Simulation summary

Crystal & Space group & Theory & Result \\
\hline
PrPd3Te4 & Pm-3n & r²SCAN & density 7.49 g/cm³; energy relative to the most stable decomposition products 108 meV/atom; electronic DOS g(E_F) 0.34 per eV per atom \\
ordered K0.5Li1.5S & P4/nmm & r²SCAN+rVV10 & net magnetic moment μ 0.00 Bohr magnetons per atom \\
Ba2Cd3Al & R-3m & r²SCAN+rVV10 & E_f -0.28 eV atom⁻¹ \\
Hf2Co7 & Fmmm & r²SCAN & net magnetic moment μ 1.08 Bohr magnetons per atom \\
Y2Au2Sn & P4_2/mnm & r²SCAN & average volume per atom 23.4 Å3/atom \\
NaV2Br6 & Fdd2 & r²SCAN+U & energy relative to the most stable decomposition products 29 meV/atom \\
KCr2F6 & P2_1/c & HSE & computed band gap 2.98 eV \\
KCa2Ta3O10 & Amm2 & r²SCAN & E_f -3.14 eV atom⁻¹ \\
Th4C3 & Pm-3m & r²SCAN & elastic shear modulus 64 GPa; Young modulus 163 GPa \\
ZrTaRu2Sb2 & I-42d & GGA-PBE & net magnetic moment μ 0.00 Bohr magnetons per atom \\
Mn5PtSn2 & Amm2 & r²SCAN & average volume per atom 16.6 Å3/atom \\
Co2Ni4B3 & I4/mcm & r²SCAN & density 8.29 g/cm³; energy relative to the most stable decomposition products 13 meV/atom; E_coh 5.42 eV atom⁻¹; electronic DOS g(E_F) 0.49 per eV per atom \\